Simulation summary

- ZrB<sub>2</sub> contact on Si(111): DFT-r2SCAN interface energy E<sub>int</sub> 1.75 J/m²